r2SCAN+rVV10 gives K2CaZr(C2O4)4·8H2O [I-4] an elastic tensor component C11 of 86.2 GPa, an elastic tensor component C12 of 18.5 GPa, an elastic tensor component C13 of 16.8 GPa, an elastic tensor component C33 of 41.0 GPa, an elastic tensor component C44 of 12.1 GPa and an elastic tensor component C66 of -0.2 GPa.
r²SCAN gives Ta2Ir2GaSb [I-42d] an elastic tensor component C11 of 293 GPa, an elastic tensor component C12 of 158 GPa, an elastic tensor component C13 of 157 GPa, an elastic tensor component C33 of 289 GPa, an elastic tensor component C44 of 94.7 GPa and an elastic tensor component C66 of 96.2 GPa.
r²SCAN gives Pt3AuSi6 [R-3m] (remark: elastically unstable) an elastic tensor component C11 of 197 GPa, an elastic tensor component C12 of 153 GPa, an elastic tensor component C13 of 96.0 GPa, an elastic tensor component C33 of 320 GPa, an elastic tensor component C44 of -29.1 GPa and an elastic tensor component C14 of 21.7 GPa.
r²SCAN predicts that Ti3AuC [Pm-3m] has an elastic tensor component C11 of 389 GPa, an elastic tensor component C12 of 80.3 GPa and an elastic tensor component C44 of 104 GPa.
r2SCAN+rVV10 gives BaCuCmTe3 [Cmcm] an elastic tensor component C44 of 6.1 GPa, an elastic tensor component C55 of 23.5 GPa and an elastic tensor component C66 of 34.4 GPa.
r2SCAN+rVV10 predicts that C10H16Cl2N4O8 [P-1] has an elastic tensor component C24 of 0.7 GPa, an elastic tensor component C25 of -0.5 GPa, an elastic tensor component C26 of -4.0 GPa, an elastic tensor component C34 of -1.7 GPa, an elastic tensor component C35 of -10.8 GPa and an elastic tensor component C36 of 0.2 GPa.
r2SCAN+U gives Ba3YFe2O9 [P-3m1] an elastic tensor component C11 of 233 GPa, an elastic tensor component C12 of 83.8 GPa, an elastic tensor component C13 of 74.3 GPa, an elastic tensor component C33 of 234 GPa, an elastic tensor component C44 of 72.5 GPa and an elastic tensor component C14 of 14.2 GPa.
r²SCAN gives Y2TiMoO8 [I-4] (remark: elastically unstable) an elastic tensor component C11 of 253 GPa, an elastic tensor component C12 of 128 GPa, an elastic tensor component C13 of 85.6 GPa, an elastic tensor component C33 of 222 GPa, an elastic tensor component C44 of 36.3 GPa and an elastic tensor component C66 of 13.1 GPa.
r²SCAN predicts that NbO2 [C2/m] has an elastic tensor component C46 of -6.0 GPa.
r²SCAN predicts that ScZr2Pd [I4/mmm] has an elastic tensor component C11 of 154 GPa, an elastic tensor component C12 of 81.7 GPa, an elastic tensor component C13 of 77.5 GPa, an elastic tensor component C33 of 128 GPa, an elastic tensor component C44 of 55.5 GPa and an elastic tensor component C66 of 47.5 GPa.
r²SCAN predicts that W2Rh3B5 [Imm2] has an elastic tensor component C11 of 556 GPa, an elastic tensor component C12 of 147 GPa, an elastic tensor component C13 of 141 GPa, an elastic tensor component C22 of 583 GPa, an elastic tensor component C23 of 198 GPa and an elastic tensor component C33 of 464 GPa.
r²SCAN gives YZr2Al6 [P6/mmm] an elastic tensor component C11 of 214 GPa, an elastic tensor component C12 of 56.2 GPa, an elastic tensor component C13 of 60.7 GPa, an elastic tensor component C33 of 146 GPa and an elastic tensor component C44 of 89.8 GPa.
r²SCAN gives Al2(B3O7)(OH) [Pnma] an elastic tensor component C44 of 53.2 GPa, an elastic tensor component C55 of 35.1 GPa and an elastic tensor component C66 of 30.0 GPa.
r2SCAN+rVV10 predicts that Pb2AuI7 [P-1] has an elastic tensor component C24 of -0.1 GPa, an elastic tensor component C25 of -3.0 GPa, an elastic tensor component C26 of 0.1 GPa, an elastic tensor component C34 of 1.9 GPa, an elastic tensor component C35 of -2.8 GPa and an elastic tensor component C36 of 0.2 GPa.
r²SCAN predicts that Ca2MgRuO6 [C2/m] has an elastic tensor component C46 of 11.4 GPa.
r2SCAN+rVV10 gives Nb2RhS6 [C2/m] an elastic tensor component C46 of -0.6 GPa.